Simulation summary

Compound  Space group  Functional  Net magnetic moment [μB per atom]
hexagonal Ag3Mn3SbAs2  P-62m  r2SCAN meta-GGA  0.0